DFT results

r²SCAN+rVV10 predicts that monoclinic CsTlTe (C2/m) has an electrons per atom (filled shells, Cs 5p) of 5.9, a band centre from the valence band top (filled shells, Cs 5p) of -8.94 eV, an electrons per atom (filled shells, Tl 6s) of 1.8, a band centre from the valence band top (filled shells, Tl 6s) of -5.05 eV, an electrons per atom (filled shells, Tl 6p) of 1.4 and an electrons per atom (filled shells, Te 5s) of 1.8. DFT (r2SCAN) gives orthorhombic Nb4Al (Fmmm) a permittivity at 633 nm (ε1) of -5.2 and a permittivity at 633 nm (ε2) of 26.